DFT results

compound & space group & system & functional & remark & result \\
\hline
Cr7Ge & No. 200 & - & MS-PBEl & - & enthalpy of formation 0.2 eV/atom \\
GeH3Br & No. 36 & - & r2SCAN+D3(BJ) & - & enthalpy of formation -0.2 eV/atom \\
BiSeI & P21/m & -1% biaxial strain in the (100) plane & LAK & - & hole effective mass (harmonic mean over directions) 2.358 m_e \\
In2CuPd3 & No. 156 & - & BEEF-vdW & doubtful & density of states within about 0.2 eV of the Fermi energy 0.400 states/eV per atom \\
IrMnO4 & No. 4 & constrained to the MnCoO4 lattice & rVV10 & - & net magnetic moment μ 0.4 μ_B/atom \\
NiMo7 & No. 10 & - & EAM (force field) & - & volume per atom 15 Å3/atom \\
C10H8Cl2CuI2N2 & No. 2 & - & rVV10 & - & hole effective mass (harmonic mean over directions) 1.879 m_e; maximum local spin moment 0.530 Bohr magnetons \\
Zn7PbO8 & No. 156 & - & MS1 & - & theoretical smallest valence-to-conduction band gap at the same k-point 2.321 eV \\